Calculated properties

Within rev-vdW-DF2, AlClF₂ adsorbed on the Al/Ru-terminated RuAl(110) surface (remark: some starts fell apart, so it may be short-lived) is found to have a shortest bond from adsorbate Al to surface Ru of 2.53 Å, a shortest bond from adsorbate Al to surface Al of 2.77 Å, a shortest bond from adsorbate Cl to surface Ru of 2.52 Å, a shortest bond from adsorbate F to surface Al of 1.95 Å, a Al-Cl bond length within the adsorbate of 2.25 Å and a longest Al-F bond length within the adsorbate of 1.81 Å. An Al vacancy in aluminum arsenide AlAs (spin magnetic moments of 3 and 2 μB in charge states 0 and -1, respectively) was studied in DD-r2SCAN (remark: the spin is unsure; such values missed their lab check), where its emission width at 0 K (electron capture at charge 0) equals 0.18 eV and its emission width at 0 K (hole capture at charge -1) equals 0.15 eV. An O atom (bonded to 1 Ga and 3 Zn; 3.75 Å from the defect) at an O vacancy (charge +2; the missing O was bonded to 2 Ga and 1 Zn; nearest metals Ga at 2.0 Å, Ga at 2.4 Å, Zn at 2.9 Å, Ga at 3.0 Å and Zn at 3.7 Å) in amorphous Ga-Zn mixed oxide with a molar Ga-to-Zn ratio of 2:1 was studied in r2SCAN meta-GGA (remark: not checked against measurements; a learned potential made the glass; includes a lasting rearrangement of the glass; without the cell's charged background, about 0.2 eV higher per unit of positive charge; with the core hole its sign may differ), where its initial-state O 1s binding-energy shift (relative to its element's mean in the defect-free film) equals -0.04 eV and its initial-state O 1s binding-energy shift (relative to the same atom without the defect) equals -0.41 eV. zinc cluster (n = 6) on a bare InP(110) substrate (no chemical reaction with the support) was studied in GGA-PBEsol (remark: the same calculation in r2SCAN+rVV10 missed its lab check; the flat form isn't level), where its energy of the heaped or upright form less the flat-lying form equals -0.02 eV. Within HSE06 hybrid DFT, the complex formed by Si-site Mg and Si-site Ti in 4H-SiC (4H polytype, charge -1, spin 1/2, on the quasi-cubic site of Si and the quasi-cubic site of Si, about C1 symmetry, nucleus: C with 3 Si at 1.85 to 1.87 Å and 1 Mg at 2.18 Å, with the most spin) is found to have an isotropic ¹³C hyperfine coupling a of 48.2 MHz, an axial ¹³C hyperfine coupling b (A∥ = a + 2b) of 52.5 MHz, a net spin on the atom (in its Voronoi cell) of 0.558 electrons, a net s spin on the atom (in its PAW sphere) of 0.017 electrons and a net p spin on the atom (in its PAW sphere) of 0.296 electrons. A surface O atom (bonded to Si, and to Si of the adsorbate; 0.3 Å below the adsorbate-free surface's top heavy atom; one of 2 alike) beside the adsorbed product of the step O-H* + O-SiF3* → (O)2SiF2* + HF (earlier: SiF4 binds at O-H and loses F as HF) on amorphous SiO2 with 4.1 OH per nm² (coverage 0.69 per nm²) was studied in PBEsol ΔSCF on r2SCAN+rVV10 geometries (remark: its lab check passed, but had no case like this; one small patch, and a learned potential made the glass; the surface is metastable, as it has a lower form; the product may have lower forms), where its core-level O 1s binding energy (from the vacuum level of the adsorbate-free surface, calibrated to one measured line) equals 538.85 eV and its core-level O 1s binding-energy shift (relative to the substrate's own line) equals 0.69 eV. the Si–Si bond-breaking reaction of NH₄⁺/F⁻ with SiF₃-SiH₃, a cluster model for silicon, in water (explicit solvation by 3 extra waters, 1 molar etchant in preassociated form, associative channel) was studied in LC-ωPBE-D3(BJ)/SMD//B3LYP-D4 (remark: this method missed its lab check), where its Gibbs energy of the reactant complex relative to the separated reactants (25 °C) equals 32.8 kJ/mol, its Gibbs energy of the first intermediate relative to the separated reactants (adduct, 25 °C) equals -24.0 kJ/mol, its Gibbs energy of the second transition state relative to the separated reactants (Si-O forms, 25 °C) equals 6.3 kJ/mol, its Gibbs energy of the second intermediate relative to the separated reactants (adduct, 25 °C) equals 0.6 kJ/mol, its Gibbs energy of the third transition state relative to the separated reactants (Si-Si breaks, 25 °C) equals 74.9 kJ/mol and its Gibbs energy of the third intermediate relative to the separated reactants (with the bond broken and a new group on the center, 25 °C) equals 57.1 kJ/mol. The recoil ejection of Pt from the surface of adsorbate-free Pt(100) (surface-normal outward recoil of the topmost Pt (8 Pt-Pt bonds to the surface), lateral cell 1.23 nm², 0 K) was studied in r2SCAN molecular dynamics (remark: this method missed its lab check on differences between elements' cohesive energies; from the kinematics of one elastic head-on hit from behind, so not a sputtering threshold), where its minimum He ion energy to give the threshold recoil equals 90.2 eV, its minimum Ne ion energy to give the threshold recoil equals 20.9 eV, its minimum Ar ion energy to give the threshold recoil equals 12.6 eV, its minimum Kr ion energy to give the threshold recoil equals 8.45 eV, its minimum Xe ion energy to give the threshold recoil equals 7.39 eV and its minimum electron energy to give the threshold recoil equals 441 keV. A surface Hf atom (bonded to 6 O; 1.5 Å below the adsorbate-free surface's top heavy atom) beside reacted Zr(NMe2)4 (turned into C8H26N4Zr (with H2 from the slab, on O)) on hydroxylated monoclinic HfO₂ (001) facet with 7.6 μ-OH groups per nm² (adsorption density 0.95 nm⁻²) was studied in r2SCAN on r2SCAN+rVV10 geometries (remark: other products may be lower), where its Bader charge of Hf (ground state) equals 2.59 e and its Bader charge of Hf (with the core hole, counting its charge) equals 2.73 e. Within RPBE at r2SCAN's lattice, Al-site Be in alpha-Al₂O₃ (charge state -1, C3 symmetry) is found to have a mean distance from Be to 3 O neighbours (for the defect's Be) of 1.642 Å. Within r2SCAN meta-GGA, a Ga atom (bonded to 5 O; 3.75 Å from the defect) at an O vacancy holding one H (charge -1; as H on metal; the missing O was bonded to 3 Ga; nearest metals Ga at 1.4 Å, Ga at 1.9 Å, Ga at 2.0 Å, Ga at 3.2 Å and Ga at 3.5 Å) in amorphous In-Ga oxide (In:Ga = 1:5) (remark: such values missed their lab check; a learned potential made the glass; metals trap two of the electrons, and in HSE06 such forms are almost never as stable as charge +1; the sign means little, as η is near 1) is found to have a quadrupole coupling C_Q of ⁷¹Ga of -10.7 MHz and a field-gradient asymmetry η of 0.91. Within r2SCAN+rVV10, the reaction N2H4(g) → NH2* + NH2* (dissociative adsorption; NH2 goes to the Ga atom and NH2 to the N atom) at two top atoms that face each other across a trough (bare Ga and bare N) on clean GaN (101̄0) (1.32 nm² surface cell) is found to have a Bader charge of the reacting Ga atom at the transition state of 1.73 e. A Cl atom (in Cl4W; bonded to W, and to Si of the surface) of reacted WCl5 (split into Cl4W (on Ni and Si) and Cl (on Si)) on clean NiSi(010) slab (Miller indices referred to the Pnma cell with b shortest) (adsorption density 0.89 nm⁻²) was studied in PBEsol ΔSCF on r2SCAN+rVV10 geometries (remark: its lab check passed, but had no case like this; the thin slab distorts; the surface is metastable, as it has a lower form; other products may be lower), where its core-level Cl 2p3/2 binding energy (from the Fermi level, calibrated to one measured line) equals 199.17 eV. The complex formed by Hf-site Al and Hf-site W in hafnium zirconium oxide HfZrO₄ (Pc, #7) (polar orthorhombic phase, Hf and Zr in alternate (001) planes, charge -2, spin 3/2, about C1 symmetry, nucleus: Zr with 7 O at 2.05 to 2.29 Å, 3.42 Å from the atom with the most spin) was studied in DD-PBE0 on HSE06 geometries (remark: not checked against measurements), where its quadrupole coupling eQVzz/h of ⁹¹Zr equals -17.1 MHz. Within RPBE ΔSCF on r2SCAN+rVV10 geometries, an N atom (bonded to 2 C and Hf, and to Mo of the surface; one of 3 alike) of intact adsorbed Hf(NEtMe)4 on bare Mo(110) slab (adsorption density 0.65 nm⁻²) (remark: not checked against measurements) is found to have a core-level N 1s binding-energy shift (relative to N bonded to 2 C and Hf in gaseous Hf(NEtMe)4, after adding the adsorbate-free surface's work function) of 0.42 eV. An O atom (neighbours Zn at 1.93 Å (which has 4 O), Zn at 1.95 Å (4 O), In at 2.10 Å (5 O), Zn at 2.31 Å (4 O)) in amorphous InGaZnO4 of low density (5.24 g/cm³) (defect-free, quenched sample 8, 1 eV broadening, energy scale calibrated to ZnO's measured peak) was studied in LAK with a full core hole on r2SCAN geometries (remark: not checked against measurements; a learned potential made the glass), where its peak cross-section of the O K-edge absorption (1st of 4 peaks) equals 1.29 Mb, its peak cross-section of the O K-edge absorption (2nd of 4 peaks) equals 0.64 Mb, its peak cross-section of the O K-edge absorption (3rd of 4 peaks) equals 0.55 Mb and its peak cross-section of the O K-edge absorption (4th of 4 peaks) equals 0.47 Mb. Within r2SCAN meta-GGA, Ir on a lattice site in Si (spin magnetic moments of 0 and 1 μB in charge states +1 and 0, respectively) (remark: such energies were too low in their lab check) is found to have a vertical emission energy if radiative (electron capture at charge +1) of 0.27 eV, a vertical photoionization energy (electron release from charge 0) of 0.46 eV, a vertical emission energy if radiative (hole capture at charge 0) of 0.31 eV and a vertical photoionization energy (hole release from charge +1) of 0.51 eV. an isolated slab with 6 metal-atom layers built from bulk ferroelectric Pca21 Hf₀.₅Zr₀.₅O₂ in the (100) orientation (P along the c axis, layer-ordered Hf/Zr with one cation species per plane, (1×2) in-plane cell, bare surfaces, 1 Be on Hf sites and 1 O vacancy per 51 Å², dopants at the film centre) was studied in LDA on r2SCAN+rVV10 geometries (remark: not checked against measurements; the doped film is only metastable; includes a rearrangement of a face; its sign can depend on which middle layer the dopants took), where its change on doping in the vacuum-level step (face with the higher vacuum level before doping minus face with the lower vacuum level before doping) equals 0.56 eV. Within r2SCAN+rVV10, a C atom (bonded to H, 2 C and Hf) of intact adsorbed HfCp(NMe2)3 on bare β-Ga2O3(010) (coverage 0.73 per nm²) (remark: the surface is metastable, as it has a lower form; partly dissociated, with a bond stretched by over 18%; a bond of the surface opens) is found to have a bond length C-H of 1.09 Å, a shortest bond length C-C of 1.45 Å, a longest bond length C-C of 1.46 Å, a bond length C-Hf of 2.41 Å and a height above the adsorbate-free surface's top heavy atom of 4.0 Å. Within TASK on r2SCAN geometries, wurtzite CdS (P6₃mc) with an Br-for-S substitution of 6.25%, 1.2×10²¹ per cm³ (periodic dopant array, charge state q = 0, cell fixed to the undoped r2SCAN+rVV10 lattice, no SOC) (remark: not checked against measurements) is found to have a band velocity relative to the undoped band's (corrected for the array's band folding, at the Fermi surface) of 0.99, a spectral weight kept by the unfolded band (at the Fermi surface) of 94 %, a share of the band on Br (at the Fermi surface) of 2.7 % and a share of the band on the replaced atom before doping (at the Fermi surface) of 3.0 %. Within rev-vdW-DF2//r2SCAN+rVV10, the ligand transfer F* + TiCl4 → Cl* + TiFCl3, which hands Cl to a top Mg atom (originally bonded to 5 F) on MgF₂(110) (1.58 nm² surface cell) (remark: r2SCAN+rVV10 missed its lab check on barriers; a higher saddle may lie on the way; no saddle was found; the ligand ends on another atom) is found to have an overall barrier (largest rise from any state to a later one, desorption included) of 1.29 eV. Al-site Ta in monoclinic Al₇BN₈ (Cm, #8) (ordered-alloy cell, site 4b, N coordination number 4, mean interatomic distance to these N atoms 1.90 Å) was studied in HSE06 hybrid DFT (remark: the carriers may be the host's own; a charge may not be stable), where its lowest stable charge equals -2 e. Within r2SCAN ΔSCF, an O atom (neighbours In at 2.09 Å (which has 5 O), In at 2.11 Å (6 O), In at 2.28 Å (6 O), In at 2.46 Å (6 O)) in amorphous In-Ga mixed oxide with a molar In-to-Ga ratio of 2:1 (defect-free quenched configuration #6) (remark: not checked against measurements; a learned potential made the glass) is found to have a core-level O 1s binding-energy shift (relative to its element's mean in the defect-free film) of -0.53 eV. Within rev-vdW-DF2, O diffusion from a deeper to a shallower site at Co/Si-terminated CoSi₂(110) (O overlayer of areal density 9.9 nm⁻² (8 atoms per cell), most weakly held atom rising from its optimal site 2.15 to 4.3 Å beneath the surface to its optimal site no more than 2.15 Å beneath it, remainder left adsorbed) (remark: not checked against measurements) is found to have an overall barrier (without zero-point energy) of 0.62 eV, a zero-point correction to the barrier of -0.03 eV and a rate prefactor (300 °C) of 6.6e+12 s⁻¹. Within r2SCAN meta-GGA, an In atom (bonded to 5 O; 3.78 Å from the defect) at interstitial H (charge -1; as H on metal; nearest metals In at 1.8 Å, In at 2.0 Å, Ga at 3.1 Å, Ga at 3.5 Å and Ga at 3.7 Å) in amorphous In-Ga mixed oxide with a molar In-to-Ga ratio of 1:1 (remark: not checked against measurements; a learned potential made the glass; usually not the lowest form at this charge; without the cell's charged background, about 0.2 eV higher per unit of positive charge; with the core hole its sign may differ) is found to have an initial-state In 1s binding-energy shift (relative to its element's mean in the defect-free film) of 0.29 eV and an initial-state In 1s binding-energy shift (relative to the same atom without the defect) of 0.09 eV. Within rev-vdW-DF2 with HSE06 band edges, Sb-site Mn in rhombohedral Sb₂Te₃ (R3̄m, #166) (using elemental reference phases for the atomic chemical potentials) (remark: an unsure finite-size correction; not checked against measurements) is found to have a formation energy with Fermi level in mid gap of -0.16 eV and a most stable charge with Fermi level in mid gap of -1 e. interstitial H near the HfO₂/Si(001) interface (0.2 Å into the Si from interface 1, the upper (001) face of Si against HfO2, bonded to 1 O at charge +1, bonded to 2 Hf at charge -1) was studied in r2SCAN meta-GGA (remark: one site in one model; shallow levels aren't counted; its depth differs with its charge), where its stable charge across the gap of Si equals 1 e. The reaction H* + H* → H2(g) (recombinative desorption) at two bonded surface atoms (B-H and N-H) on GaN (101̄0) surface, otherwise clean (1.32 nm² surface cell) was studied in transition-state theory on rev-vdW-DF2//r2SCAN+rVV10 (remark: r2SCAN+rVV10 missed its lab check on barriers), where its log10 of the rate constant of crossing the barrier in s⁻¹ (700 °C) equals 3.9, its log10 of the rate constant of crossing the barrier in s⁻¹ (900 °C) equals 5.5 and its log10 of the rate constant of crossing the barrier in s⁻¹ (1100 °C) equals 6.7. Within r2SCAN meta-GGA, an N vacancy with 2 F atoms added near the interface between Si₂N₂O and Si(001) (depth in Si = 0.2 Å, relative to interface 1) (remark: one site in one model; one charge is only metastable; the same calculation in HSE06 missed its lab check) is found to have a transition level above valence band of Si (+3/+2) of -0.24 eV. Within HSE06 ΔSCF on r2SCAN+rVV10 geometries, an F atom (bonded to C, and to Zr of the surface) of intact adsorbed CHF3 on clean monoclinic ZrO₂(1̄11) surface (adsorption density 0.75 nm⁻²) (remark: its lab check passed, but had no case like this) is found to have a core-level F 1s binding energy (from the vacuum level of the adsorbate-free surface, calibrated to one measured line) of 693.75 eV. An N atom (in C16H40N4Ta, which has no bond to the surface; bonded to H, 2 C and Ta; donating an H bond to O) of reacted Ta(NtBu)(NEt2)3 (turned into C16H40N4Ta (with H from the slab, with no bond to the surface)) on OH/NH-terminated β-Si₃N₄(0001) with 6.0 OH nm⁻² and 6.0 NH nm⁻² (adsorption density 0.67 nm⁻²) was studied in r2SCAN on r2SCAN+rVV10 geometries (remark: the surface is metastable, as it has a lower form; other products may be lower), where its Bader charge of N (ground state) equals -1.27 e, its Bader charge of N (with the core hole, counting its charge) equals -1.22 e and its adsorbate's gain of Bader electrons with the core hole (which overstates the charge transfer) equals 0.09.